SnCdAg2SeS3 (Cm, monoclinic), small hole polaron | r²SCAN+rVV10 (remark: no self-trapped carrier was found) | trapping energy: 0.00 eV